monoclinic TaCuO3 [C2/m], n-type carriers by HSE06 + spin-orbit coupling -> peak thermoelectric power factor per relaxation time at 300 K 13 ×10¹⁰ W/(m K² s), peak thermoelectric power factor per relaxation time at 600 K 12 ×10¹⁰ W/(m K² s), peak thermoelectric power factor per relaxation time at 900 K 9.9 ×10¹⁰ W/(m K² s)
monoclinic PaYS4 [C2/m], at 600 K by r²SCAN+rVV10 -> phononic part of the thermal conductivity 3.7 W/(m K), lattice contribution to thermal conductivity in the isotopically pure limit 3.7 W/(m K), phonon thermal conductivity κph in grains of size 100 nm 2.5 W/(m K), lattice contribution to the thermal diffusivity 2.5 mm²/s, isochoric volumetric heat capacity 1.50 MJ/(m³ K), heat-capacity-weighted anharmonic linewidth-to-frequency ratio in percent 3.3
rhombohedral RhAuF6 [R-3], at 300 K by r2SCAN -> median MFP of heat-carrying phonons 22 nm, median speed of heat-carrying phonons 2.6 km s⁻¹, median τph (heat carriers) 9.0 ps
chalcopyrite SnMgAs2 by HSE06 + spin-orbit coupling -> ni(900 K) 6.9e+15 per cm³
monoclinic VO3H2 [C2/c] by r²SCAN+U+rVV10 -> frequency of the highest phonon mode 3314 1/cm, maximum ωLO(Γ) 3314 1/cm, centroid of the phonon DOS 835 1/cm, first-moment Debye temperature 1602 K, width of the widest forbidden frequency range between phonon bands 1646 1/cm, ZPE 155.3 meV per atom
triclinic C11H16N2O6Zn [P1], n-type carriers by r²SCAN + spin-orbit coupling (remark: The electrons are so heavy that they may hop rather than move in bands, which the calculation assumes) -> thermoelectric power (TEP) at 600 K with doping of 1e+18 per cubic centimetre -752 uV/K, thermoelectric power (TEP) at 600 K with doping of 1e+19 per cubic centimetre -554 uV/K, thermoelectric power (TEP) at 600 K with doping of 1e+20 per cubic centimetre -354 uV/K, thermoelectric power (TEP) at 600 K with doping of 1e+21 per cubic centimetre -146 uV/K
I-WCu2Se4 by HSE06 + spin-orbit coupling -> undoped conductivity σ divided by scattering time τ at 900 K 9.4e-05 ×10¹⁸ per Ω m s
rhombohedral In3YSe4 [R-3m] by r²SCAN+rVV10 -> one-dimensional rms displacement of Y atoms at 298 K 0.098 Å, one-dimensional rms displacement of In atoms at 298 K 0.162 Å, one-dimensional rms displacement of Se atoms at 298 K 0.121 Å
monoclinic IrSiS [P2_1] by r2SCAN -> phonon frequency ω of the mode with the highest Raman intensity 416 1/cm, area % of the strongest Raman peak 23, scattering efficiency of the most intense Raman band 3500 ×10⁻⁹ per cm per sr, Raman efficiency (total) 15000 ×10⁻⁹ per cm per sr, average electronic permittivity εel 14.08
monoclinic CsAuNH3 [C2/c], p-type conduction by HSE06 + spin-orbit coupling -> peak thermoelectric power factor per relaxation time at 300 K 7.1 ×10¹⁰ W/(m K² s), peak thermoelectric power factor per relaxation time at 600 K 13 ×10¹⁰ W/(m K² s), peak thermoelectric power factor per relaxation time at 900 K 18 ×10¹⁰ W/(m K² s)
orthorhombic Ag5PS4Cl2 [Amm2], n-type carriers by HSE06 + spin-orbit coupling -> peak thermoelectric power factor per relaxation time at 300 K 2.1 ×10¹⁰ W/(m K² s), peak thermoelectric power factor per relaxation time at 600 K 5.8 ×10¹⁰ W/(m K² s), peak thermoelectric power factor per relaxation time at 900 K 10 ×10¹⁰ W/(m K² s)
ScInS3 [Cmc21] by r²SCAN and r²SCAN+rVV10 -> largest linear electro-optic coefficient 4.01 pm/V, largest product of the cubed refractive index and the Pockels coefficient 73.5 pm/V, maximum electro-optic figure of merit n³r/ε (ε along the field) 5.32 pm/V